First-principles data

Crystal	Space group	Case	Functional	ω at 50% κph accumulation (100 nm grains) [cm^-1]	ω at 90% κph accumulation (100 nm grains) [cm^-1]
MgPSeS2	C2/m	at 600 K	r2SCAN+rVV10	55	106
EuFeTeO6	P-31c	at 300 K	r2SCAN+U	76	291
Mg2Si2AsP3	C2	at 300 K	r²SCAN	89	213
CuLaSrS3	Pnma, orthorhombic	T = 600 K	r²SCAN	52	105
hexagonal CdLiBO3	-	T = 600 K	r²SCAN	62	259
CrZnO4	Cmcm, orthorhombic	T = 600 K	r²SCAN	83	250
La3WO9B	P63, hexagonal	T = 600 K	r²SCAN	60	451
OsPr2LiO6	P21/c, monoclinic	T = 300 K	r²SCAN	60	147
columbite-type NiV2O6	Pbcn	at 300 K	r2SCAN+U	98	259
cristobalite-type BAsO4	-	T = 300 K	r²SCAN	123	225
DyAlO3	Pnma	at 600 K	r²SCAN	84	484
InCdAgSe3	Cm, monoclinic	T = 300 K	r2SCAN+rVV10	39	100
SrSbO2Cl	Cmcm, orthorhombic	T = 300 K	r²SCAN	77	391
CoWO3F2	Cmcm	at 300 K	r2SCAN+U	83	739
vacancy-ordered double perovskite TiCs2Cl6	-	T = 300 K	r2SCAN+rVV10	32	242
CuAl5Se8	P-42m	at 300 K	r²SCAN	53	119
ZrLa2CaO6	R3, rhombohedral	T = 600 K	r²SCAN	54	168
Ca5SrO6	C2/m, monoclinic	T = 600 K	r²SCAN	103	254
YGeF7	P21, monoclinic	T = 300 K	r²SCAN	78	335
Sc2Pr2BaO7	P42/mnm, tetragonal	T = 600 K	r²SCAN	56	303
GaCuTe2	R3m, rhombohedral	T = 300 K	r2SCAN+rVV10	50	92
Rb3TlIn2O6	C2/m	at 300 K	r²SCAN	69	151
Al5C3N	P63/mmc, hexagonal	T = 300 K	r²SCAN	211	420
BiBaBO4	P21/m, monoclinic	T = 600 K	r²SCAN	47	256
GaNaK2As2	Ibam, orthorhombic	T = 300 K	r2SCAN+rVV10	50	136
PdCa4O6	R-3c, rhombohedral	T = 300 K	r²SCAN	97	288
Ga2SrTe4	Cccm, orthorhombic	T = 300 K	r2SCAN+rVV10	39	104
Sn2ZrO6	P-31m, trigonal	T = 300 K	r²SCAN	108	275
pyrochlore Pt2Tl2O7	-	T = 300 K	r²SCAN	78	296
ordered BaSe0.2S0.8	Immm, orthorhombic	T = 300 K	r2SCAN+rVV10	56	104
BaSrS2	R-3m	at 600 K	r2SCAN+rVV10	64	133
Fe4DyBaO7	P1, triclinic	T = 300 K	r2SCAN+U	49	232